Calculated properties

monoclinic gallia, magnesium-sulfur pair (Mg(Ga)–S(O)), charge 0, spin 1/2, on the O site with 3 Ga at a mean 1.91 Å and the Ga site with 6 O at a mean 2.00 Å, about C1 symmetry, nucleus: Mg with 5 O at 1.97 to 2.14 Å and 1 S at 2.55 Å, part of the defect, 2.55 Å from the atom with the most spin | PBEsol on HSE06 geometries (remark: this charge is never the stable one; the isotropic part lacks core polarization) | ²⁵Mg isotropic hyperfine coupling constant -1.53 MHz | b(²⁵Mg) = (A∥ − a)/2 -0.77 MHz
monoclinic hafnium dioxide, magnesium-tungsten pair (Mg(Hf)–W(Hf)), charge -1, spin 1/2, about C1 symmetry, nucleus: Mg with 7 O at 2.04 to 2.46 Å, part of the defect, 3.19 Å from the atom with the most spin | DD-PBE0 on HSE06 geometries (remark: the isotropic part lacks core polarization) | ²⁵Mg isotropic hyperfine coupling constant -1.78 MHz | b(²⁵Mg) = (A∥ − a)/2 -0.19 MHz
beta-silicon nitride, magnesium-titanium pair (Mg(Si)–Ti(Si)), charge -1, spin 1/2, about C1 symmetry, nucleus: Mg with 4 N at 1.93 to 2.02 Å, part of the defect, 2.02 Å from the atom with the most spin | PBEsol on HSE06 geometries (remark: the isotropic part lacks core polarization) | ²⁵Mg isotropic hyperfine coupling constant 2.15 MHz | b(²⁵Mg) = (A∥ − a)/2 -0.14 MHz
alpha-quartz silicon dioxide, hafnium-magnesium pair (Hf(Si)–Mg(Si)), charge -1, spin 1/2, about C1 symmetry, nucleus: Mg with 4 O at 1.83 to 2.03 Å, part of the defect, 2.03 Å from the atom with the most spin | HSE06 hybrid DFT (remark: HSE06, which gave the structure, may spread the hole too far; the isotropic part lacks core polarization) | ²⁵Mg isotropic hyperfine coupling constant 3.54 MHz | b(²⁵Mg) = (A∥ − a)/2 -0.27 MHz
periclase (magnesia), lithium-hydrogen pair (Li(Mg)–Hᵢ), charge -1, spin 1/2, about C3v symmetry, nucleus: Mg with 1 H at 1.97 Å and 6 O at 2.10 to 2.14 Å, 1.97 Å from the atom with the most spin, mean of 3 alike | PBEsol on HSE06 geometries (remark: this charge is never the stable one; the isotropic part lacks core polarization) | ²⁵Mg isotropic hyperfine coupling constant 0.97 MHz | b(²⁵Mg) = (A∥ − a)/2 -0.55 MHz
4H-silicon carbide, magnesium-nitrogen pair (Mg(Si)–N(C)), 4H polytype, charge 0, spin 1/2, on the hexagonal site of C and the quasi-cubic site of Si, about C1 symmetry, nucleus: Mg with 3 C at 2.06 to 2.18 Å and 1 N at 2.07 Å, part of the defect, 2.18 Å from the atom with the most spin | PBEsol on HSE06 geometries (remark: the isotropic part lacks core polarization) | ²⁵Mg isotropic hyperfine coupling constant 2.70 MHz | b(²⁵Mg) = (A∥ − a)/2 -2.57 MHz
zinc-blende GaP (F-43m), Mg on Ga's site next to Mg on Ga's site, charge -1, spin 1/2, about C2v symmetry, nucleus: Mg with 4 P at 2.45 to 2.49 Å, part of the defect, 2.49 Å from the atom with the most spin, mean of 2 alike | PBEsol on HSE06 geometries (remark: probably depends on the cell's size; the isotropic part lacks core polarization) | ²⁵Mg isotropic hyperfine coupling constant 0.82 MHz | b(²⁵Mg) = (A∥ − a)/2 -0.64 MHz
h-boron nitride (No. 194), magnesium-magnesium pair (Mg(B)–Mg(B)), at the measured lattice, charge -1, spin 1/2, about C1 symmetry, nucleus: Mg with 4 N at 1.89 to 2.37 Å, part of the defect, 2.0 Å from the atom with the most spin | DD-PBE0 on HSE06 geometries (remark: this charge is never the stable one; the isotropic part lacks core polarization) | ²⁵Mg isotropic hyperfine coupling constant 5.77 MHz | b(²⁵Mg) = (A∥ − a)/2 -0.60 MHz